Calculated properties

When an O atom (neighbours Ga at 1.97 Å (which has 5 O), In at 2.06 Å (5 O), Ga at 2.17 Å (5 O), In at 2.22 Å (6 O)) in amorphous-phase InGaZnO4 (pristine, quenched model 8, 1 eV broadening, energies calibrated against the measured ZnO peak) is calculated with r2SCAN with a full core hole (remark: such values missed their lab check; a learned potential made the glass), the onset energy of the oxygen K-edge NEXAFS spectrum at the 0.25 Mb level is 532.09 eV, the E_centroid (O K-edge XAS, 528–548 eV) is 538.71 eV, the E_peak (O K-edge XAS, peak 1 of 3) is 534.3 eV, the E_peak (O K-edge XAS, 2nd of 3 peaks) is 537.3 eV and the O K-edge XAS peak energy E_peak (3rd of 3) is 541.7 eV.